{"compound": "Sn2NaAs2", "space_group": "R-3m", "system": "at 1 GPa", "method": "PBEsol", "volume change [%]": -2.512}
{"compound": "AlGaB2N4", "space_group": "P3m1", "system": "at 8 GPa", "method": "PBE+D3(BJ)", "volume change [%]": -10.66}
{"compound": "W2Hf2CaS6", "space_group": "P4/mmm", "system": "at 15 GPa", "method": "PBEsol", "volume change [%]": -11.20}
{"compound": "InCsO2", "space_group": "P63/mmc", "system": "at 4 GPa", "method": "PBEsol", "volume change [%]": -3.816}
{"compound": "Ni2In3", "space_group": "P-3m1", "system": "at 3 GPa", "method": "PBEsol", "volume change [%]": -2.512}
{"compound": "Mg2AsBr", "space_group": "R3m", "system": "at 6 GPa", "method": "PBE", "volume change [%]": -16.90}
{"compound": "BiCuTe2", "space_group": "R-3m", "system": "at 3 GPa", "method": "r²SCAN", "volume change [%]": -4.607}
{"compound": "Sn4ZnSe5", "space_group": "I4/mmm", "system": "at 1.5 GPa", "method": "PBEsol", "volume change [%]": -2.908}
{"compound": "InNaGeS4", "space_group": "P63", "system": "at 2 GPa", "method": "PBE", "volume change [%]": -7.950}
{"compound": "AgLi4Br5", "space_group": "I4/mmm", "system": "at 1 GPa", "method": "PBE", "volume change [%]": -3.228}
{"compound": "AlBP2", "space_group": "P-3m1", "system": "at 0.5 GPa", "method": "PBE+D3(BJ)", "volume change [%]": -0.509}
{"compound": "WHf2SiO8", "space_group": "P3m1", "system": "at 8 GPa", "method": "PBEsol", "volume change [%]": -7.643}
{"compound": "tantalum pentoxide", "space_group": "I4/mmm", "system": "at 10 GPa", "method": "PBEsol", "volume change [%]": -6.123}
{"compound": "RuZrSr2O6", "space_group": "P4/mmm", "system": "at 2 GPa", "method": "PBE", "volume change [%]": -1.269}
{"compound": "K6IrCrF12", "space_group": "R-3m", "system": "at 8 GPa", "method": "PBE", "volume change [%]": -13.48}
{"compound": "ZrHfN2", "space_group": "P3m1", "system": "at 3 GPa", "method": "PBEsol", "volume change [%]": -1.059}
{"compound": "Ti4O5", "space_group": "I4/m", "system": "at 6 GPa", "method": "PBE", "volume change [%]": -2.713}
{"compound": "Ru2MoZrN2", "space_group": "P4mm", "system": "at 6 GPa", "method": "LDA", "volume change [%]": -2.232}
{"compound": "La2RuBiO6", "space_group": "R3", "system": "at 7.5 GPa", "method": "PBE", "remark": "doubtful: the cells may differ in a second way, such as a distortion that only some of them made, so their differences needn't come from the stated change", "volume change [%]": -7.961}
{"compound": "WReS4", "space_group": "P-6m2", "system": "at 4.5 GPa", "method": "rev-vdW-DF2", "volume change [%]": -7.436}
{"compound": "Zr2SrPbO6", "space_group": "P4/mmm", "system": "at 12 GPa", "method": "PBE", "volume change [%]": -6.510}
{"compound": "Re2Ta2SeTe7", "space_group": "P3m1", "system": "at 3 GPa", "method": "r²SCAN+rVV10", "volume change [%]": -6.266}
{"compound": "Al5BN6", "space_group": "P3m1", "system": "at 7.5 GPa", "method": "r²SCAN", "volume change [%]": -3.098}
{"compound": "Ge2ScGaS5", "space_group": "P3m1", "system": "at 4 GPa", "method": "rev-vdW-DF2", "volume change [%]": -6.399}